Compound & System & Method & Remark & Core-level O 1s binding-energy shift (relative to the same atom without the defect) [eV] \\
\hline
4H-SiC substrate with its polar faces covered by nitrided SiO2 & O atom (bonded to 2 Si at 1.64 to 1.65 Å with an angle of 133°; 1.5 Å from the defect's centre; 0.9 Å into the amorphous SiO2 from the interface at the Si face (0001) of 4H-SiC) at an O vacancy with added H (charge -1; 1.6 Å into the amorphous SiO2 from the interface at the Si face (0001) of 4H-SiC) in a stack & r2SCAN ΔSCF on HSE06 geometries & atoms' shifts narrowly missed their lab check; one small model of the interface; a lower structure may be missing & -0.65 \\